First-principles data

At the hybrid DFT (HSE06) level, In on Si's site near the interface of pseudomorphic Si0.75Ge0.25 on Si(001) (d_int = 3.4 Å (in Si, from interface #1)) (remark: one site in one model; shallow levels aren't counted) shows a stable charge across the gap of Si0.75Ge0.25 of -1 e.